Simulation summary

## α-cristobalite SiO2(101) with 4.9 single silanols per nm², band of the twist of CH2 bonded to C and Zn (mixed with the rock of CH3 bonded to C; one mode per cell) at the reacting site after the step Hf-O-H* + ZnEt2 → Hf-O-ZnEt* + C2H6 (earlier: HfCl4 binds at O-H and loses Cl as HCl, then H2O replaces the grafted group's Cl with OH, releasing HCl (three times)), 1.6 nm² cell
r2SCAN+rVV10 results
remark: such values missed their lab check in r2SCAN+rVV10; the product may have lower forms
harmonic frequency: 1253 1/cm
harmonic vibrational frequency upon H-to-D isotopic substitution: 975 1/cm